DFT results

amorphous InGaZnO₄, Zn atom (with a share of the trapped electrons; neighbours O at 1.98, 2.01 and 2.04 Å; nearest metal Ga at 2.82 Å; 1.65 Å from the defect) at an O vacancy (charge 0; the missing O was bonded to 2 Ga and 1 Zn; nearest metals Ga at 1.6 Å, Zn at 1.6 Å, Ga at 1.7 Å, Zn at 3.1 Å and In at 3.3 Å) by r²SCAN (remark: a learned potential made the glass) → gain of s electrons in the atom's sphere (relative to the same atom without the defect) 0.03